First-principles data

When triclinic Cu3Ba2F12 (P-1) is calculated with r2SCAN meta-GGA, the B/G ratio is 2.18, the speed of longitudinal sound waves is 4.44 km/s, the vt is 2.37 km/s, the average speed of sound is 2.65 km/s, the characteristic Debye temperature Θ is 334 K and the minimum lattice contribution to the thermal conductivity is 0.92 W/mK.
We ran r2SCAN meta-GGA on Yb8Si11 (Imm2) (remark: metallic, and in good metals electrons carry most of the heat) and found that its B/G ratio is 1.29, its speed of longitudinal sound waves is 4.31 km/s, its vt is 2.66 km/s, its average speed of sound is 2.93 km/s, its characteristic Debye temperature Θ is 320 K and its minimum lattice contribution to the thermal conductivity is 0.72 W/mK.
We ran r2SCAN meta-GGA on Co4BP3 (Pm) (remark: metallic, and in good metals electrons carry most of the heat) and found that its B/G ratio is 1.54, its speed of longitudinal sound waves is 7.90 km/s, its vt is 4.66 km/s, its average speed of sound is 5.16 km/s, its characteristic Debye temperature Θ is 703 K and its minimum lattice contribution to the thermal conductivity is 2.0 W/mK.
We ran r²SCAN+U on orthorhombic perovskite CoCaO3 and found that its B/G ratio is 1.98, its speed of longitudinal sound waves is 6.78 km/s, its vt is 3.73 km/s, its average speed of sound is 4.16 km/s, its characteristic Debye temperature Θ is 560 K and its minimum lattice contribution to the thermal conductivity is 1.6 W/mK.
We ran r2SCAN meta-GGA on La4AgGa3 (P4/mmm) (remark: metallic, and in good metals electrons carry most of the heat) and found that its B/G ratio is 2.41, its speed of longitudinal sound waves is 3.57 km/s, its vt is 1.85 km/s, its average speed of sound is 2.07 km/s, its characteristic Debye temperature Θ is 205 K and its minimum lattice contribution to the thermal conductivity is 0.45 W/mK.
When tetragonal RhRuYSi2 (I-4m2) is calculated with r2SCAN meta-GGA (remark: metallic, and in good metals electrons carry most of the heat), the B/G ratio is 1.64, the speed of longitudinal sound waves is 6.49 km/s, the vt is 3.76 km/s, the average speed of sound is 4.18 km/s, the characteristic Debye temperature Θ is 489 K and the minimum lattice contribution to the thermal conductivity is 1.2 W/mK.
When monoclinic Ga5Co2Ti4 (P2/m) is calculated with r2SCAN meta-GGA (remark: metallic, and in good metals electrons carry most of the heat), the B/G ratio is 1.61, the speed of longitudinal sound waves is 5.92 km/s, the vt is 3.45 km/s, the average speed of sound is 3.83 km/s, the characteristic Debye temperature Θ is 464 K and the minimum lattice contribution to the thermal conductivity is 1.2 W/mK.
When Gd10Si8O3 (P6/mmm) is calculated with r2SCAN meta-GGA (remark: metallic, and in good metals electrons carry most of the heat), the B/G ratio is 1.53, the speed of longitudinal sound waves is 5.04 km/s, the vt is 2.98 km/s, the average speed of sound is 3.30 km/s, the characteristic Debye temperature Θ is 361 K and the minimum lattice contribution to the thermal conductivity is 0.82 W/mK.